First-principles data

Formula	Case	Functional	Remark	Result
amorphous InGaZnO4 (cooled at 270 K/ps)	O atom (bonded to 2 Ga and 2 Zn at 1.99 to 2.19 Å), defect-free, quenched sample 6	LAK on r2SCAN geometries	such values missed their lab check; a learned potential made the glass	quadrupole coupling C_Q of ¹⁷O 2.29 MHz
amorphous In-Zn oxide (In:Zn = 1:2)	O atom (bonded to 3 In and 1 Zn; 3.82 Å from the defect) at interstitial H (charge +1; as a hydroxyl; nearest metals Zn at 2.3 Å, Zn at 2.4 Å, In at 2.4 Å, Zn at 2.4 Å and In at 2.8 Å)	LAK on r2SCAN geometries	such values missed their lab check; a learned potential made the glass	quadrupole coupling C_Q of ¹⁷O 1.61 MHz
non-crystalline In–Ga–Zn oxide with [In]:[Ga]:[Zn] = 2:3:1	O atom (bonded to 1 In and 2 Ga; 3.28 Å from the defect) at interstitial H (charge -1; as a hydroxyl; nearest metals Ga at 2.5 Å, In at 2.5 Å, Ga at 2.6 Å, Ga at 3.0 Å and Ga at 3.0 Å)	r2SCAN meta-GGA	such values missed their lab check; a learned potential made the glass; it may ionize in a larger cell; metals trap two of the electrons, and in HSE06 such forms are almost never as stable as charge +1	quadrupole coupling C_Q of ¹⁷O 5.16 MHz; field-gradient asymmetry η 0.56
non-crystalline In–Ga–Zn oxide with [In]:[Ga]:[Zn] = 2:1:1	O atom (bonded to 3 In and 1 Ga; to 2 In and 1 Ga without the defect; 3.04 Å from the defect) at an O vacancy holding one H (charge -1; as H on metal; the missing O was bonded to 3 In and 1 Zn; nearest metals Ga at 1.6 Å, In at 1.7 Å, In at 2.4 Å, Zn at 3.0 Å and In at 3.6 Å)	LAK on r2SCAN geometries	such values missed their lab check; a learned potential made the glass; metals trap two of the electrons, and in HSE06 such forms are almost never as stable as charge +1	quadrupole coupling C_Q of ¹⁷O 3.79 MHz